| formula | space group | functional | result |
|---|---|---|---|
| AgAlSeS | P3m1 | DFT (r2SCAN) | r2SCAN electronic dielectric constant 7.61 |
| orthorhombic Lu2IrPd | Amm2, no. 38 | DFT (r2SCAN) | density ρ 13.28 g cm⁻³; decomposition energy (negative if stable) 101 meV/atom; atomisation energy per atom 5.90 eV atom⁻¹; D(EF) 0.58 per eV per atom |